First-principles data

formula  system  method  length of the new B-Si bond in the product [Å]  length of the new Cl-Si bond in the product [Å]
bare Si(100), with buckled dimers (p(2×2))  reaction BCl3 → BCl2* + Cl* (dissociative adsorption), in-plane supercell area of 1.18 nm²  r2SCAN+rVV10  2.01  2.09